First-principles data

1. ZrNi4Ga (space group F-43m): r²SCAN reflectivity at 450 nm 54 %, reflectivity at 550 nm 51 %, reflectivity at 633 nm 56 %, reflectivity at 650 nm 57 %
2. monoclinic BiFe6O2(PO4)6 (space group No. 6): r2SCAN+U volume 12 Å³/atom
3. tetragonal Y2AlSnC (space group No. 123): r²SCAN Vzz(Sn) -12.8 ×10²¹ V/m², ηQ(Sn) 0.00, Vzz(C) 1.92 ×10²¹ V/m², ηQ(C) 0.00
4. cubic MgRhAgIn (space group No. 216): r²SCAN shear modulus G 33.8 GPa, Young modulus 92.3 GPa, Poisson coefficient 0.37, mass density 8.56 g/cm^3, incompressibility K 116 GPa, A^U 5.4
5. YHf2Ni9 (space group R-3m): r²SCAN formation energy from the elements -0.4 eV per atom
6. hexagonal TiCrB4 (space group No. 191): r2SCAN with spin–orbit coupling μ₀M_spin 0.47 T
7. monoclinic Sr2PmPaS6 (space group No. 14): HSE (remark: 4f levels left out) calculated energy gap 3.2 eV
8. orthorhombic SrPd2Al3 (space group No. 63): r²SCAN calculated energy gap 0.0 eV
9. monoclinic IrPt6Zn (space group No. 12): r²SCAN relative change in magnetic moment per unit volumetric strain, (dM/M)/(dV/V) 6.63, incompressibility K 260 GPa
10. cubic Rb2PbGeI6 (space group No. 225): r2SCAN+rVV10 Vzz(Rb) 0.00 ×10²¹ V/m², Vzz(Pb) 0.00 ×10²¹ V/m², Vzz(Ge) 0.00 ×10²¹ V/m², Vzz(I) 40.2 ×10²¹ V/m², ηQ(I) 0.00, modulus of the iodine nuclear quadrupole coupling e²Qq/h 669 MHz
11. tetragonal MnPd4PtAs (space group No. 123): r²SCAN optical dielectric constant (real part, 633 nm) -5.6, dielectric loss factor ε″ at 633 nm wavelength 26
12. trigonal SrPtAsO6 (space group No. 149): r²SCAN closest As–O contact distance 1.84 Å, closest Pt–O contact distance 1.98 Å, closest Sr–O contact distance 2.52 Å